Computed values

With rVV10, we obtain for Ba2ScAsS5O (space group I4mm) (remark: doubtful: it includes the strain energy of another functional's geometry) an energy of mixing from Ba2ScAsO6 and Ba2ScAsS6 in the Fm-3m structure of 33.79 meV/atom.